r2SCAN run on orthorhombic Ti2Co3Al intermetallic in Cmmm, #65 finished: a-axis length = 4.150 Å, unit-cell edge length b = 12.44 Å, lattice parameter c = 2.952 Å, mass density = 6.530 g/cm³, mean distance to the closest neighbouring atom = 2.527 Å, minimum atomic pair distance r_min = 2.507 Å
r2SCAN run on bixbyite diindium trioxide in Ia-3, #206, rhodium incorporated on the indium sublattice (Rh_In) (site 1 of 2), 1 in 16 finished: a-axis length = 10.12 Å, average distance from the dopant site to its 6 nearest neighbors = 2.073 Å, volumetric strain based on volume per atom = -1.186 %
r2SCAN+D3(BJ) run on triclinic YPSe4 in P-1, #2 finished: a-axis length = 6.673 Å, unit-cell edge length b = 6.858 Å, lattice parameter c = 7.131 Å
r2SCAN run on monoclinic Bi2Se3O10 in C2/c, #15, bromine incorporated on the selenium sublattice (Br_Se) (4-fold site), 1 in 6 finished: a-axis length = 16.78 Å, unit-cell edge length b = 7.294 Å, lattice parameter c = 8.091 Å, average distance from the dopant site to its 4 nearest neighbors = 1.792 Å, volumetric strain based on volume per atom = -0.037 %
PBEsol run on Fe4Ir2GaGe in P-4m2 finished: a-axis length = 4.137 Å, lattice parameter c = 5.842 Å
r2SCAN run on tetragonal NbCoAl5 intermetallic in P4/mmm, #123 finished: a-axis length = 4.036 Å, lattice parameter c = 6.527 Å
r2SCAN run on InGaB2As4 in P1, Si substituting for Ga, 1 in 4 finished: a-axis length = 3.703 Å, unit-cell edge length b = 6.406 Å, lattice parameter c = 6.754 Å, average distance from the dopant site to its 4 nearest neighbors = 2.428 Å, volumetric strain based on volume per atom = -0.253 %
PBEsol run on rhombohedral Ba2PrSbO6 in R-3, #148 finished: a-axis length = 6.054 Å, lattice parameter c = 14.68 Å, mass density = 6.768 g/cm³, mean distance to the closest neighbouring atom = 2.196 Å, minimum atomic pair distance r_min = 2.024 Å; vs lab value: Ba2PrSbO6 (Fm-3m): density = 6.676 g/cm³
r2SCAN run on orthorhombic La2IrIn8 intermetallic in Cmmm, #65, zirconium incorporated on the lanthanum sublattice (Zr_La), 1 in 6 finished: a-axis length = 6.632 Å, unit-cell edge length b = 6.666 Å, lattice parameter c = 12.28 Å, average distance from the dopant site to its 13 nearest neighbors = 3.275 Å, volumetric strain based on volume per atom = -2.239 %
r2SCAN run on cubic dimagnesium germanide, tellurium incorporated on the germanium sublattice (Te_Ge), 1 in 16 finished: a-axis length = 6.397 Å, average distance from the dopant site to its 8 nearest neighbors = 3.007 Å, volumetric strain based on volume per atom = 1.437 %
r2SCAN run on Ta4CuGa in I422 finished: a-axis length = 6.253 Å, lattice parameter c = 5.013 Å
r2SCAN run on rhombohedral Fr3Cu3As2 (francium copper arsenide) in R-3m, #166, tin incorporated on the arsenic sublattice (Sn_As), 1 in 8 finished: a-axis length = 6.521 Å, lattice parameter c = 21.37 Å, average distance from the dopant site to its 3 nearest neighbors = 2.534 Å, volumetric strain based on volume per atom = 1.958 %
r2SCAN run on tetragonal Mg4Pd3In intermetallic in P4/mmm, #123, aluminum incorporated on the magnesium sublattice (Al_Mg), 1 in 16 finished: a-axis length = 4.414 Å, lattice parameter c = 6.997 Å, average distance from the dopant site to its 13 nearest neighbors = 2.880 Å, volumetric strain based on volume per atom = -0.540 %
HSE06 run on rhombohedral InGa4AlN6 (indium gallium aluminum nitride) in R3, #146 finished: a-axis length = 5.593 Å, lattice parameter c = 15.68 Å
r2SCAN run on Hf6RhSn2 in P-62m, Sc substituting for Hf (13-fold site), 1 in 18 finished: a-axis length = 7.970 Å, lattice parameter c = 3.454 Å, average distance from the dopant site to its 13 nearest neighbors = 3.216 Å, volumetric strain based on volume per atom = 0.327 %
PBEsol run on rhombohedral Mg2ZrNi9 intermetallic in R-3m, #166, hafnium incorporated on the zirconium sublattice (Hf_Zr), 1 in 4 finished: a-axis length = 4.707 Å, lattice parameter c = 23.36 Å, average distance from the dopant site to its 20 nearest neighbors = 2.981 Å, volumetric strain based on volume per atom = -0.099 %
rVV10 run on trigonal Li2UBr6 (lithium uranium bromide) in P-31c, #163 (remark: not the ground state) finished: a-axis length = 6.867 Å, lattice parameter c = 12.57 Å, mass density = 4.729 g/cm³, mean distance to the closest neighbouring atom = 2.771 Å, mean interlayer distance = 6.288 Å
PBEsol run on Ti3GaN in R-3m finished: a-axis length = 5.756 Å, lattice parameter c = 7.029 Å, mass density = 5.616 g/cm³, mean distance to the closest neighbouring atom = 2.201 Å, mean nearest-neighbour (NN) distance of gallium for a coordination number of 12 = 2.875 Å
r2SCAN run on rhombohedral Ta2CrMn3 intermetallic in R-3m, #166, vanadium incorporated on the tantalum sublattice, 1 in 8 (remark: doubtful) finished: a-axis length = 4.955 Å, lattice parameter c = 11.59 Å, average distance from the dopant site to its 16 nearest neighbors = 2.874 Å, volumetric strain based on volume per atom = -1.205 %
HSE06 run on CaH12O6Cl2 in P321, S substituting for O (3-fold site), 1 in 12 finished: a-axis length = 8.012 Å, lattice parameter c = 4.079 Å, average distance from the dopant site to its 2 nearest neighbors = 1.350 Å, volumetric strain based on volume per atom = 4.892 %
r2SCAN run on tetragonal Ta2NbSb (tantalum niobium antimonide) in P4_2/mmc, #131, chromium incorporated on the niobium sublattice (Cr_Nb), 1 in 8 finished: a-axis length = 5.271 Å, lattice parameter c = 5.225 Å, average distance from the dopant site to its 14 nearest neighbors = 3.035 Å, volumetric strain based on volume per atom = -1.021 %
r2SCAN run on hexagonal YTlSSe in P6_3mc, #186, phosphorus incorporated on the selenium sublattice (P_Se), 1 in 8 finished: a-axis length = 4.088 Å, lattice parameter c = 15.19 Å, average distance from the dopant site to its 6 nearest neighbors = 2.924 Å, volumetric strain based on volume per atom = -0.716 %
r2SCAN run on monoclinic tungsten monoboride in C2/c, #15, chlorine incorporated on the boron sublattice (Cl_B), 1 in 14 finished: a-axis length = 3.178 Å, unit-cell edge length b = 8.656 Å, lattice parameter c = 3.143 Å, average distance from the dopant site to its 2 nearest neighbors = 2.288 Å, volumetric strain based on volume per atom = 4.478 %
r2SCAN run on rhombohedral BaCo3NiO8 (barium cobalt nickel oxide) in R-3m, #166, rhodium incorporated on the nickel sublattice (Rh_Ni), 1 in 4 finished: a-axis length = 5.633 Å, lattice parameter c = 18.68 Å, average distance from the dopant site to its 6 nearest neighbors = 1.973 Å, volumetric strain based on volume per atom = 1.515 %
r2SCAN run on orthorhombic Zr2Pt2AlBi intermetallic in Fdd2, #43, silver incorporated on the platinum sublattice (Ag_Pt), 1 in 8 finished: a-axis length = 9.023 Å, unit-cell edge length b = 9.028 Å, lattice parameter c = 12.73 Å, average distance from the dopant site to its 8 nearest neighbors = 2.798 Å, volumetric strain based on volume per atom = 0.749 %
r2SCAN run on L12 Ni3Fe, tantalum incorporated on the iron sublattice (Ta_Fe), 1 in 8 finished: a-axis length = 3.533 Å, average distance from the dopant site to its 12 nearest neighbors = 2.538 Å, volumetric strain based on volume per atom = 1.666 %
r2SCAN run on trigonal HfTi3Al2C2 (hafnium titanium aluminum carbide) in P3m1, #156, niobium incorporated on the titanium sublattice (Nb_Ti) (site 3 of 3), 1 in 12 finished: a-axis length = 3.119 Å, lattice parameter c = 13.87 Å, average distance from the dopant site to its 3 nearest neighbors = 2.159 Å, volumetric strain based on volume per atom = 0.251 %
PBEsol run on InGa4Bi in F-43m finished: a-axis length = 8.019 Å
r2SCAN run on Cu3Ga3Se2Te4 in Cc, Sb substituting for Se (site 1 of 2), 1 in 4 finished: a-axis length = 20.58 Å, unit-cell edge length b = 8.312 Å, lattice parameter c = 7.250 Å, average distance from the dopant site to its 4 nearest neighbors = 2.561 Å, volumetric strain based on volume per atom = 1.641 %
r2SCAN run on rhombohedral Y3Sc5S8 (yttrium scandium sulfide) in R-3m, #166, indium incorporated on the scandium sublattice (In_Sc) (site 1 of 3), 1 in 10 finished: a-axis length = 7.642 Å, lattice parameter c = 18.55 Å, average distance from the dopant site to its 6 nearest neighbors = 2.892 Å, volumetric strain based on volume per atom = 2.742 %
r2SCAN run on stannite copper cadmium tin selenide, carbon incorporated on the selenium sublattice (C_Se), 1 in 16 finished: a-axis length = 5.775 Å, lattice parameter c = 11.39 Å, average distance from the dopant site to its 4 nearest neighbors = 2.041 Å, volumetric strain based on volume per atom = -3.348 %
r2SCAN run on tetragonal YNb2Al4 intermetallic in I4/mmm, #139 finished: a-axis length = 6.887 Å, lattice parameter c = 5.471 Å